Calculated properties

TASK gives the Si vacancy-H complex in the near-interface region of SiO2 on polar faces of 4H-SiC (0.7 Å from the SiO2/4H-SiC(0001) Si-face interface (interface 1), on the 4H-SiC side) (remark: one site in one model; a metastable level in HSE06; the passivant doesn't stay bonded at the defect; the defect moves or rebonds away from this site; includes a wider rearrangement of the stack; its depth differs with its charge; the same calculation in HSE06 missed its lab check) an E(+3/+2) − EV in terms of the 4H-SiC valence band edge of 0.87 eV.